First-principles data

individual Bi atom on free-standing graphene with a pore-6 defect (six atoms of one ring removed) and 6 N substitutionals on the rim sites / r²SCAN+rVV10 (remark: not checked against measurements; the atom falls into the opening, which then holds it; leaving the opening costs more) / trans-sheet penetration energy barrier measured from the as-landed position: 0.00 eV